Calculated properties

crystal, space group, functional, remark, heat of formation [eV atom⁻¹], measured
hexagonal TeZn, P63mc, LDA, -, -0.39, TeZn (F-43m): formation enthalpy -119.3 kJ/mol (298 K)
O3Y2, R-3c, optB88-vdW, doubtful: it includes the strain energy of another functional's geometry, -4.01, "O3Y2 (Ia-3): formation enthalpy -1908.5 kJ/mol, or -3.9561 eV/atom"
NbO10TaV2, Amm2, SCAN, doubtful: it includes the strain energy of another functional's geometry, -2.68, -
AlAsGa4P4, Imm2, GGA-PBEsol, -, -0.41, -
LiInO2, R-3m, LDA, doubtful: it includes the strain energy of another functional's geometry, -1.99, -
HfN6Zr5, C2/m, GGA-PBE, -, -1.77, -
Br2NbSSe, P-1, PET-OMat-S+D3(BJ) (machine-learned potential), -, -0.98, -
MoW, Cmme, GGA-PBE, doubtful: it includes the strain energy of another functional's geometry, 0.02, -
C3N4Nb2Ti5, R3m, LDA, doubtful: it includes the strain energy of another functional's geometry, -1.62, -
In2AlGaN4, Pm, GGA-PBEsol, doubtful: it includes the strain energy of another functional's geometry, -0.43, -
NbSe8TaTl6, P-43m, PET-MAD-S 1.6 (machine-learned potential), -, -0.73, -
Cu3Ni, Pm-3m, GGA-PBE, -, 0.03, -
Ru2TaTi, P4/mmm, GGA-PBE, doubtful: it includes the strain energy of another functional's geometry, -0.54, -
Ag3Li3Sn2, Pmmm, GGA-PBEsol, -, -0.26, -
HfWN2, P-6m2, GGA-PBEsol, doubtful: it includes the strain energy of another functional's geometry, -1.17, -
wurtzite SZn, P63mc, SCAN, doubtful: it includes the strain energy of another functional's geometry, -0.95, "SZn (zincblende, F-43m): formation enthalpy -206 kJ/mol (298.15 K)"
Al2BiGa5O12, R3, r²SCAN, doubtful: it includes the strain energy of another functional's geometry, -2.23, -
MoGeSi, I4mm, GGA-PBE, doubtful: it includes the strain energy of another functional's geometry, -0.28, -
Al5BaO9, P63/mmc, GGA-PBE, -, -2.87, -
Mo2Ta2W, C2/m, GGA-PBEsol, doubtful: it includes the strain energy of another functional's geometry, -0.10, -
PbMg5S2Se4, Cm, r²SCAN, -, -1.32, -
AgIn, Pm, GGA-PBEsol, -, -0.01, -
TiSi2O6, C222, MACE-MPA-0 (machine-learned potential), -, -3.03, -
In2GaAs2Sb, Cm, PET-OMat-S+D3(BJ) (machine-learned potential), -, -0.13, -
O8Ti3V, C222, LDA, doubtful: it includes the strain energy of another functional's geometry, -3.18, -
GaGe2SbTe5, P3m1, rSCAN, doubtful: it includes the strain energy of another functional's geometry, -0.08, -
AlGaN2, Pmn21, GGA-PBEsol, -, -1.07, -
Al3Li4SnSr4, P3m1, LAK, doubtful: it includes the strain energy of another functional's geometry, -0.16, -
AsPSiZn, R3m, GGA-PBE, -, 0.03, -
CoFe4NiPt2, Cm, LDA, doubtful: it includes the strain energy of another functional's geometry, -0.06, -
C5Hf2Ta2V, R3m, GGA-PBE, doubtful: it includes the strain energy of another functional's geometry, -0.77, -
AuAg3, P63/mmc, PET-MAD-S 1.6 (machine-learned potential), -, -0.04, -